[DFT (PBEsol)] Mn3GaC (manganese gallium carbide) (#166), substitutional mercury impurity at the gallium site, site fraction 1/7: D(E) averaged from about 0.4 eV below to about 0.4 eV above EF = 0.902 states/eV per atom, spin polarization ratio near the Fermi energy = -23.98 %, net spin magnetisation per cell = 29.15 μ_B, maximum local spin moment = 1.532 μ_B
[AM05] intermetallic HfFe4Al (#216): D(E) averaged from about 0.4 eV below to about 0.4 eV above EF = 0.820 states/eV per atom, spin polarization ratio near the Fermi energy = 0.59 %, maximum local spin moment = 1.679 μ_B
[hybrid DFT (HSE06)] Ti6TlSnC2 (titanium thallium tin carbide) (#225): D(E) averaged from about 0.4 eV below to about 0.4 eV above EF = 0.553 states/eV per atom, G_Hill = 68.75 GPa, VRH-averaged elastic modulus E = 181.4 GPa, highest Gamma-point phonon wavenumber of the calculated cell = 640.6 1/cm, alloy formation enthalpy from the Pm-3m parent compounds Ti3SnC and Ti3TlC = -10.46 meV atom⁻¹, ν (Hill average) = 0.319
[DFT (PBEsol)] Fe11Ge5 (iron germanide) (#221), neutral iron-on-germanium antisite defect (site 2 of 3), 32 atoms per supercell: D(E) averaged from about 0.4 eV below to about 0.4 eV above EF = 0.962 states/eV per atom, spin polarization ratio near the Fermi energy = 8.74 %, net spin magnetisation per cell = 34.86 μ_B, maximum local spin moment = 2.662 μ_B
[DFT (PBEsol)] intermetallic NiPt (#12), neutral platinum vacancy defect (next to 8 Ni and 4 Pt), 32 atoms per supercell (remark: doubtful: it relaxed to a cell whose proportions differ from the given one's by over 8%): D(E) averaged from about 0.4 eV below to about 0.4 eV above EF = 1.489 states/eV per atom, spin polarization ratio near the Fermi energy = -41.99 %, net spin magnetisation per cell = 15.71 μ_B, maximum local spin moment = 0.836 μ_B
[HSE12] Yb3Pd4 (R-3), Ca substituting for Yb, 1 in 12: D(E) averaged from about 0.4 eV below to about 0.4 eV above EF = 0.300 states/eV per atom
[DFT (r2SCAN)] Ca2RuPt3Si4 (calcium ruthenium platinum silicide) (#115): D(E) averaged from about 0.4 eV below to about 0.4 eV above EF = 0.354 states/eV per atom
[DFT (PBEsol)] Ti3AlC (titanium aluminum carbide) (#12), substitutional gold impurity at the titanium site, site fraction 1/21: D(E) averaged from about 0.4 eV below to about 0.4 eV above EF = 0.686 states/eV per atom
[hybrid DFT (HSE06)] Ba3RuFe2O9 (barium ruthenium iron oxide) (#164), substitutional cobalt impurity at the iron site, site fraction 1/4: D(E) averaged from about 0.4 eV below to about 0.4 eV above EF = 0.082 states/eV per atom, spin polarization ratio near the Fermi energy = 92.07 %, net spin magnetisation per cell = 23 μ_B, maximum local spin moment = 3.946 μ_B
[DFT (r2SCAN)] eta-carbide-type Ti4Cu2O, substitutional cadmium impurity at the copper site, site fraction 1/8: D(E) averaged from about 0.4 eV below to about 0.4 eV above EF = 0.650 states/eV per atom, spin polarization ratio near the Fermi energy = -22.04 %, net spin magnetisation per cell = 8.717 μ_B, maximum local spin moment = 0.444 μ_B
[hybrid DFT (HSE06)] intermetallic Nb2IrRh (#123): D(E) averaged from about 0.4 eV below to about 0.4 eV above EF = 0.660 states/eV per atom
[DFT (PBEsol)] intermetallic Y3CuAl3 (#2), substitutional gallium impurity at the aluminum site (next to 2 Al), site fraction 1/12: D(E) averaged from about 0.4 eV below to about 0.4 eV above EF = 0.873 states/eV per atom